Simulation summary

crystal  system  method  remark  result
reaction AlH3Cl* + Cu* → AlH2Cl* + CuH* on Cu(111)  -  rev-vdW-DF2  the saddle is only one stage's, and another may be higher; DFT didn't follow the whole path  TS Al···H distance (bond cleavage) 2.52 angstrom; H···Cu distance in the TS geometry (bond making) 1.73 angstrom; ν_imag of the transition state (magnitude, slab frozen) 158 cm-1; net Bader charge of the adsorbate at the transition state 0.15 e; zero-point energy correction to the forward activation energy -0.09 eV
Si₄O₅N₂/Si(001)  Si atom (bonded to 2 O at 1.63 to 1.64 Å, 1 N at 1.72 Å and 1 Si at 2.34 Å; 4.4 Å from the defect's centre; 0.9 Å into the amorphous Si4O5N2 from the interface) at interstitial H (charge -1; 1.4 Å into the Si from the interface) in a stack  PBEsol ΔSCF on HSE06 geometries  atoms' shifts narrowly missed their lab check; one small model of the interface; the frozen core made Si's shifts 12% too large in test molecules  Si 2p core-level shift relative to the same atom in the defect-free structure -0.27 eV; Si 2p chemical shift due to initial-state effects, relative to the same atom in the defect-free system -0.24 eV; final-state (screening) contribution to the Si 2p binding energy shift relative to the same atom in the defect-free structure -0.03 eV
amorphous InGaZnO4 (cooled at 3 K/ps)  O atom (neighbours Zn at 2.03 Å (which has 4 O), Ga at 2.04 Å (5 O), In at 2.13 Å (4 O), Ga at 2.30 Å (4 O); 2.44 Å from the defect) at an O vacancy (charge +1; the missing O was bonded to 1 Ga and 2 Zn; nearest metals Ga at 1.5 Å, Zn at 2.0 Å, Zn at 2.0 Å, Ga at 2.9 Å and Ga at 3.0 Å)  HSE06 on r2SCAN geometries  not checked against measurements; a learned potential made the glass; this form is never the stable one in HSE06  one-third of the trace of the ¹⁷O hyperfine tensor -82.0 MHz; ¹⁷O hyperfine coupling Axx (smallest-magnitude principal value) -70.0 MHz; oxygen-17 principal hyperfine parameter A of intermediate magnitude -70.0 MHz; ¹⁷O hyperfine coupling Azz (largest-magnitude principal value) -106 MHz
gas-phase dissociative ionization e⁻ + ZnMe(OSiMe3) → ZnMe + OSiMe3⁺ (rearranged) + 2 e⁻  -  PBE0-D3(BJ)//ωB97X-D3(BJ)  not checked against measurements  thermochemical threshold at 0 K 10.45 eV
amorphous In-Ga-Zn-O (In:Ga:Zn = 3:1:1)  O atom (bonded to 3 In; 3.59 Å from the defect) at an O vacancy (charge 0; the missing O was bonded to 1 In and 2 Ga; nearest metals Ga at 1.6 Å, In at 1.7 Å, Ga at 2.4 Å, Zn at 2.6 Å and In at 3.4 Å)  LAK on r2SCAN geometries  such values missed their lab check; a learned potential made the glass  ¹⁷O quadrupole coupling C_Q (eQV_zz/h) 2.82 MHz
clean Rh(111) surface  Si atom (bonded to 4 C) of intact adsorbed SiMe4, surface coverage 1.01 nm⁻²  r2SCAN+rVV10  -  minimum Si–C bond length 1.87 angstrom; longest Si–C bond length 1.89 angstrom; vertical position with respect to the top non-H surface atom prior to adsorption 4.0 angstrom
amorphous ternary oxide containing gallium and zinc in a mole ratio of 1 to 2  O atom (neighbours Ga at 1.81 Å (which has 4 O), Zn at 1.97 Å (4 O), Zn at 2.00 Å (4 O); 2.54 Å from the defect) at interstitial H (charge -1; as H on metal; nearest metals Ga at 1.5 Å, Zn at 2.2 Å, Zn at 2.3 Å, Zn at 2.9 Å and Zn at 3.4 Å)  HSE06 on r2SCAN geometries  such values missed their lab check; a learned potential made the glass; usually not the lowest form at this charge  ¹⁷O quadrupole coupling C_Q (eQV_zz/h) -4.24 MHz; quadrupolar asymmetry parameter ηQ 0.75
the gas-phase dissociative ionization e⁻ + TaH2F2 → TaHF2⁺ + H + 2 e⁻  -  B2GP-PLYP-D3(BJ)//ωB97X-D3(BJ)  not checked against measurements  thermochemical threshold at 0 K 11.09 eV